{"compound": "Dy2BaS4", "space_group": "Pnma", "system": "at a temperature of 600 K", "method": "r2SCAN+rVV10", "κph [W/m·K]": 1.8, "lattice contribution to thermal conductivity in the isotopically pure limit [W/m·K]": 1.8, "lattice thermal conductivity at a grain size of 100 nm [W/m·K]": 1.4, "lattice thermal diffusivity [mm²/s]": 1.1, "constant-volume heat capacity [MJ/(m³ K)]": 1.60, "heat-capacity-weighted mean anharmonic linewidth relative to frequency (%)": 3.8}